DFT results

ωB97M-V//ωB97X-D3(BJ) run on gas-phase DEA reaction COBr2 + e⁻ → CBr2 + O⁻ (remark: not checked against measurements) finished: thermodynamic threshold energy at 0 K = 5.84 eV
PBE0-D3(BJ)//ωB97X-D3(BJ) run on the gas-phase dissociative electron attachment e⁻ + TiCp(OMe)2 → Ti(OMe)2⁻ + Cp (remark: not checked against measurements) finished: thermodynamic threshold energy at 0 K = 3.58 eV
ωB97M-V//ωB97X-D3(BJ) run on gas-phase ion-pair formation e⁻ + HfCl(OMe) → Hf(OMe)⁺ + Cl⁻ + e⁻ (remark: not checked against measurements; the spin-orbit correction may lower a closed shell slightly too much) finished: thermodynamic threshold energy at 0 K = 7.77 eV
ωB97M-V//ωB97X-D3(BJ) run on the gas-phase dissociative ionization e⁻ + VO(OMe)3 → VO(OMe)2 + OCH3⁺ (rearranged) + 2 e⁻ (remark: not checked against measurements) finished: thermodynamic threshold energy at 0 K = 10.58 eV
r2SCAN-D4//ωB97X-D3(BJ) run on dissociative ionization of gaseous WOCl2 into WOCl + Cl⁺ + 2 e⁻ by electron impact (remark: not checked against measurements; a ground state's spin is unsure) finished: thermodynamic threshold energy at 0 K = 17.76 eV
CCSD(T)//ωB97X-D3(BJ) run on gas-phase dissociative electron attachment e⁻ + SiH2(NEt2) → SiH2 + NEt2⁻ (remark: not checked against measurements) finished: thermodynamic threshold energy at 0 K = 2.20 eV
r2SCAN-D4//ωB97X-D3(BJ) run on gas-phase dissociative electron attachment e⁻ + FeCpMe(CO) → FeMe(CO)⁻ + Cp (remark: not checked against measurements) finished: thermodynamic threshold energy at 0 K = 2.22 eV
ωB97M-V//ωB97X-D3(BJ) run on gas-phase dissociative electron attachment e⁻ + MoO2(OiPr) → MoO(OiPr)⁻ + O (remark: not checked against measurements) finished: thermodynamic threshold energy at 0 K = 5.15 eV